Computed values

[r2SCAN] cubic tantalum [Im-3m], suspended (110)-oriented film, 3.98 nm in thickness,, 17 ML, T = 300 K, I ∥ [1-1-1] (remark: not checked against measurements): ballistic conductance per unit width = 71.3 G₀/nm, ballistic conductance per unit cross-sectional area = 1.39 ×10¹⁵ S/m², per-area ballistic conductance ratio (G/A)/(G/A)_bulk = 0.815, relative conductivity σ/σ_bulk (constant-τ approximation, same τ for both) = 0.687